Q: What does r²SCAN+D3(BJ) give for C5FeO5 in C2/c, monoclinic (P = 2 GPa)?
A: The calculated minimum direct energy gap is 3.800 eV.

Task: estimate the r²SCAN+rVV10 result for C16H8S3 in P2_12_12_1, orthorhombic.
Answer: ΔHf 0.0 eV per atom